(112̄0)-oriented Cs₂O surface (R3̄m, No. 166), 10.7 Å thick film / r2SCAN / conduction band minimum below the vacuum level: 1.22 eV [lab value: Cs2O (R-3m): electron affinity = 0.6 eV]
TiSi, (010) film, about 8 Å thick, with Mo for the outermost Ti / AM05 / magnetic moment per atom: 0.00 μB/atom
C40 TaSi2 (P6422), (0001) surface, 4.4 Å film / r2SCAN+rVV10 / work function Φ: 4.40 eV [lab value: TaSi2 (P6222): work function = 4.71 eV (298 K)]
(110)-oriented c-BAs surface, 10.1 Å thick film / PBEsol+D3 / theoretical VBM–CBM gap: 0.39 eV [lab value: BAs (cubic, F-43m): band gap = 2.1 eV (single crystal, (110) face, approximate, interior of cleaved surface, p-type, possible tip-induced band bending, scanning tunnelling spectroscopy)]
Al2AsPO8 (I-4), neutral O interstitial, 24-atom cell / PBEsol / maximum host-atom displacement Δr_max: 1.257 Å
(100)-oriented MgZnO₂ surface (Pmn2₁, No. 31), 6.6 Å thick film / PBE / conduction band minimum below the vacuum level: 3.56 eV
hexagonal WC (P-6m2) / PBE / E_f: -0.20 eV per atom [lab value: formation enthalpy = -41 kJ/mol (simple hexagonal metal sublattice, 298 K)]
GeSb₂Te₄ (R3m, No. 160), 2D sheet, 1L nanosheet / HSE06 / theoretical Eg (direct): 0.740 eV